[r2SCAN+rVV10] In,Ta-codoped polar orthorhombic ZrO₂ (Pca2₁) with 3.12% In and 3.12% Ta on the cation sites, at zero stress, single quasirandom Zr₃₀InTaO₆₄ supercell without domain walls, tensor axes: 1 long axis, 3 along P (P = 0 in fluorite) (remark: not checked against measurements): elastic constant C11 = 367 GPa, elastic constant C22 = 385 GPa, elastic constant C33 = 372 GPa, elastic constant C23 = 126 GPa, elastic constant C13 = 107 GPa, elastic constant C12 = 143 GPa